Computed values

Mo2S3Se, nanosheet, in-plane strain: -1.2%, biaxial | GGA-PBEsol (remark: doubtful) | conduction band minimum below the vacuum level 4.2 eV
In6TeSSe4, sheet | HSE06@PBE (remark: doubtful) | conduction band minimum below the vacuum level 4.1 eV
BiSbSe2Te, nanosheet, in-plane strain: +2.25%, biaxial | GGA-PBEsol | conduction band minimum below the vacuum level 5.1 eV
antimony sulfide (Sb2S3), nanosheet | LDA | conduction band minimum below the vacuum level 4.5 eV